Computed values

half-Heusler YNiSb by LDA → formation energy -1.00 eV per atom